Computed values

[r²SCAN+rVV10] a rearranged form of bare monoclinic ZrO2(001), after replacing 8.4 O per nm² by S, 1.07 nm² cell (remark: a rebuilt layer, which a real surface needn't reach): shift of the vacuum level from the unmodified surface (against the potential deep in the slab) = 0.96 eV
[r2SCAN meta-GGA] amorphous oxide of In and Zn in the atomic ratio 2:1, O atom (bonded to 2 In and 2 Zn; 3.44 Å from the defect) at an O vacancy (charge +2; the missing O was bonded to 3 In; nearest metals In at 2.0 Å, In at 2.5 Å, In at 3.4 Å, In at 3.5 Å and In at 3.7 Å) (remark: such values missed their lab check; a learned potential made the glass): quadrupole coupling C_Q of ¹⁷O = 3.91 MHz, field-gradient asymmetry η = 0.75
[r²SCAN ΔSCF] amorphous In-Ga-Zn oxide (In:Ga:Zn = 3:1:1), Zn atom (neighbours O at 1.91, 1.93 and 1.94 Å; nearest metal Zn at 3.14 Å; 2.66 Å from the defect) at an O vacancy (charge +2; the missing O was bonded to 3 In and 1 Zn; nearest metals In at 2.2 Å, In at 2.4 Å, Zn at 2.7 Å, In at 2.7 Å and Zn at 2.9 Å) (remark: not checked against measurements; a learned potential made the glass; without the cell's charged background, about 0.2 eV higher per unit of positive charge): core-level Zn 2p binding-energy shift (relative to its element's mean in the defect-free film) = 0.70 eV
[PBE0-D3(BJ)/SMD//B3LYP-D4] Si(OH)₃-Ge(SiH₃)₃ + H₂O₂ reaction in water (Si–Ge bond oxidation, cluster model of SiGe), with 3 extra water molecules treated explicitly, 1 mol L⁻¹ etchant, oxidation via a multistep mechanism (remark: this method missed its lab check): Gibbs energy of the reactant complex relative to the separated reactants (25 °C) = 15.7 kJ/mol, Gibbs energy of the intermediate relative to the separated reactants (adduct, 25 °C) = 67.9 kJ/mol, Gibbs energy of the second transition state relative to the separated reactants (Ge-O forms, Si-Ge breaks, O-O breaks and 2 H transfers, 25 °C) = 68.7 kJ/mol, Gibbs energy of the product complex relative to the separated reactants (25 °C) = -418.7 kJ/mol
[HSE06 hybrid DFT] Ga interstitial near the amorphous Al₂O₃/amorphous InGaZn₄O₇ interface, 0.2 Å into amorphous Al₂O₃ from interface 1, bonded to 4 O at charge +3 and to 3 O + 2 Zn at charge +1 (remark: one site in one model): net spin moment (charge state +2) = 1 μB, length of the Ga atom's shortest bond, to O (charge state +2) = 1.837 Å, intrinsic atomic orbital (IAO) charge of the Ga atom (charge state +2) = 0.61 e, largest Hirshfeld spin of one atom, on Ga (charge state +2) = 0.29 μB
[G0W0@ωB97X-D3(BJ)//ωB97X-D3(BJ)] gaseous FeCpMe(CO), name: carbonyl(cyclopentadienyl)(methyl)iron (remark: not checked against measurements): binding energy of occupied level 13 (counted from the highest, with levels of like energy grouped) = 13.0 eV, binding energy of occupied level 14 (counted from the highest, with levels of like energy grouped) = 13.0 eV, binding energy of occupied level 15 (counted from the highest, with levels of like energy grouped) = 13.0 eV, binding energy of occupied level 16 (counted from the highest, with levels of like energy grouped) = 13.4 eV, binding energy of occupied level 17 (counted from the highest, with levels of like energy grouped) = 13.8 eV, binding energy of occupied level 18 (counted from the highest, with levels of like energy grouped) = 14.0 eV
[PBEsol on HSE06 geometries] monoclinic HfO2 (space group P21/c), In on Hf's site next to Zr on Hf's site, charge +1, spin 1, about C1 symmetry, nucleus: Zr with 7 O at 2.04 to 2.22 Å, part of the defect, 2.15 Å from the atom with the most spin (remark: the isotropic part is numerically unsure by about 3 MHz; the isotropic part lacks core polarization): isotropic ⁹¹Zr hyperfine coupling a = 3.77 MHz
[binary-encounter-Bethe (BEB) theory on G0W0 levels//ωB97X-D3(BJ)] gaseous AlH(SMe), name: hydrido(methanethiolato)aluminium (remark: not checked against measurements): electron energy at the peak of the ionization cross section = 58 eV
[HSE06 hybrid DFT] β-Ga2O3 (space group C2/m), Sn on Ga's site next to interstitial O, charge 0, spin 1/2, on the Ga site with 6 O at a mean 2.00 Å, about C1 symmetry, nucleus: Ga with 5 O at 1.86 to 2.01 Å, 2.01 Å from the atom with the most spin (remark: this charge is never the stable one; the isotropic part lacks core polarization): principal ⁶⁹Ga hyperfine value (smallest in size) = -79.9 MHz, principal ⁶⁹Ga hyperfine value (middle in size) = -80.7 MHz, principal ⁶⁹Ga hyperfine value (largest in size) = -85.7 MHz
[r2SCAN meta-GGA] tungsten (space group Im-3m), ordered substitutional alloy with Rh occupying 1/16 of the W sites, neutral W₁₅Rh supercell, space group Pm-3m, uniaxial tension along [100], transverse stresses relaxed: transverse strain (along [010], at 13.9% tensile strain) = -4.4 %, transverse strain (along [010], at 15% tensile strain) = -4.8 %, transverse strain (along [010], at 16.2% tensile strain) = -5.4 %, transverse strain (along [010], at 17.5% tensile strain) = -6.0 %
[HISS] H interstitial near the HfSiO₄–Si(001) interface, 0.1 Å into the amorphous HfSiO4 from interface 2, the lower (001) face of Si against HfSiO4, bonded to 2 Si at charge +1, bonded to 1 Si at charge -1, Fermi level at the VBM of Si, against H2 molecules (remark: one site in one model; not checked against measurements): formation energy (charge +1) = -0.01 eV, formation energy (charge 0) = 0.92 eV, formation energy (charge -1) = 1.97 eV
[r2SCAN meta-GGA] interstitial H near the interface of SiO2 on the polar faces of GaN, 1.5 Å into the amorphous SiO2 from interface 1, the Ga face, (0001), of GaN against SiO2, bonded to 1 O at charge +1, bonded to 1 Ga at charge -1 (remark: one site in one model; shallow levels aren't counted): stable charge with the Fermi level at the VBM of GaN = 1 e, stable charge with the Fermi level at the CBM of GaN = -1 e
[RPBE//r²SCAN+rVV10] GaN (10-10) surface, bare before adsorption, with 2.0 × 10¹⁴ H atoms/cm² adsorbed, reaction H(g) → H(surface), in-plane supercell area: 0.99 nm2 (remark: not checked against measurements): mean reaction energy (from zero up to this coverage) = -3.06 eV
[HSE06 on r²SCAN+rVV10 geometries] gadolinium-doped tetragonal Hf₀.₇₅Zr₀.₂₅O₂ (space group P42/nmc) with Gd on 12.5% of its cation sites and compensating vacancies on 3.12% of its O sites, zero external stress, random alloy modelled by one Hf₂₁Zr₇Gd₄O₆₂ SQS (remark: not checked against measurements; nearer to cubic than to tetragonal; 4f levels left out): calculated band gap (counting any defect levels) = 5.77 eV
[transition-state theory on ωB97M-V//PBE0-D3(BJ)] gas-phase reaction Hf(NEtMe)(OMe)3 → HfH(OMe)3 + MeN=CHMe (remark: not checked against measurements; the saddle lies below the separated products): log10 of the high-pressure rate constant in s⁻¹ (300 °C) = -2.4, log10 of the high-pressure rate constant in s⁻¹ (400 °C) = 0.0
[r2SCAN meta-GGA] amorphous oxide of In and Ga in the atomic ratio 1:1, O atom (of a hydroxyl; neighbours Ga at 1.90 Å (which has 5 O), In at 2.08 Å (5 O); H at 0.966 Å; 0.97 Å from the defect) at interstitial H (charge +1; as a hydroxyl; nearest metals In at 2.5 Å, Ga at 2.5 Å, Ga at 2.7 Å, Ga at 3.1 Å and Ga at 3.1 Å) (remark: such values missed their lab check; a learned potential made the glass; includes a lasting rearrangement of the glass; the sign means little, as η is near 1): quadrupole coupling C_Q of ¹⁷O = -6.88 MHz, field-gradient asymmetry η = 0.87
[HSE06 hybrid DFT] diamond-cubic germanium (space group Fd-3m), (Fᵢ–Ga_{Ge}) defect complex, lowest formation energy configuration for each q (remark: it may have changed its form): change in formation energy at +2% biaxial strain in the (001) plane in the most favourable orientation (charge 0) = -218 meV, change in formation energy at +1% strain under uniaxial stress along [110] in the most favourable orientation (charge 0) = -87 meV
[r²SCAN on HSE06 geometries] wurtzite AlN (space group P63mc), Ca on Al's site, charge 0, spin 1/2, about Cs symmetry: net spin on all the Al atoms = -0.01 electrons, net spin on all the Ca atoms = 0.05 electrons, net spin on all the N atoms = 0.96 electrons
[harmonic transition-state theory on optB88-vdW//rev-vdW-DF2] *N₂O → *N₂ + *O on Ru(0001) predosed with chlorine to 5.9 atoms nm⁻², periodic surface cell of 1.02 square nanometres (remark: the same calculation in rev-vdW-DF2 missed its lab check on clean surfaces' barriers; the saddle is mainly another motion than the bond's breaking): log10 of the forward rate constant in s⁻¹ (200 °C) = 4.9, log10 of the forward rate constant in s⁻¹ (300 °C) = 6.1, log10 of the forward rate constant in s⁻¹ (400 °C) = 7.1, log10 of the backward rate constant in s⁻¹ (300 °C, per site at unit coverages) = -20.0, log10 of the reaction probability per collision from the gas (300 °C, if the layer doesn't block it) = -2.7
[LAK on r²SCAN geometries] amorphous In-Ga oxide (In:Ga = 2:1), In atom (bonded to 6 O; 2.86 Å from the defect) at interstitial H (charge -1; as a hydroxyl; nearest metals Ga at 2.4 Å, In at 2.5 Å, In at 2.6 Å, In at 2.6 Å and In at 2.9 Å) (remark: such values missed their lab check, which had only other elements; a learned potential made the glass; it may ionize in a larger cell; metals trap two of the electrons, and in HSE06 such forms are almost never as stable as charge +1): quadrupole coupling C_Q of ¹¹⁵In = 196 MHz
[r²SCAN ΔSCF on r²SCAN+rVV10 geometries] bare Si(111) reconstructed 2×2 with adatoms and rest atoms, surface Si atom (bonded to 3 Si, and to C of the adsorbate; 1.0 Å below the adsorbate-free surface's top heavy atom) beside intact adsorbed aniline, adsorbate coverage of 0.65 per nm² (remark: the real surface's full reconstruction is left out): core-level Si 2p3/2 binding energy (from the vacuum level of the adsorbate-free surface, calibrated to one measured line) = 104.24 eV, core-level Si 2p3/2 binding-energy shift (relative to the substrate's own line) = 0.16 eV, initial-state part of the Si 2p3/2 shift (relative to the substrate's own line) = 0.07 eV, final-state (screening) part of the Si 2p3/2 shift (relative to the substrate's own line) = 0.09 eV
[LAK on r²SCAN geometries] amorphous form of InGaZnO₄, O atom (bonded to 2 Ga and 1 Zn; 3.76 Å from the defect) at interstitial H (charge +1; as a hydroxyl; nearest metals Ga at 2.6 Å, In at 2.7 Å, In at 2.7 Å, Ga at 3.0 Å and Zn at 3.4 Å) (remark: such values missed their lab check; a learned potential made the glass; includes a lasting rearrangement of the glass): quadrupole coupling C_Q of ¹⁷O = 4.20 MHz
[HISS] O vacancy with added Cl near the interface of orthorhombic HfO₂(100) on amorphous SiO₂, 0.3 Å deep in the o-phase HfO₂, relative to interface 1 (remark: one site in one model; shallow levels aren't counted; the passivant doesn't stay bonded at the defect; includes a wider rearrangement of the stack; its depth differs with its charge): stable charge with the Fermi level at the VBM of orthorhombic HfO2 = 3 e, stable charge with the Fermi level at the CBM of orthorhombic HfO2 = -1 e
[r2SCAN meta-GGA] yttrium at the Σ9 (221)[1-10] symmetric tilt grain boundary in fcc copper, areal solute density 1/0.77 nm⁻² (remark: only its sign was checked against measurements): Rice-Wang change in the work of separation per solute atom (negative if embrittling) (solute at its most stable site on either fracture surface) = -0.64 eV, change in the work of separation per area (solute at its most stable site on either fracture surface) = -0.13 J/m²